Pt4Ag (space group R-3m), (0001) surface, 11.6 Å film by r²SCAN+SOC => work function 5.80 eV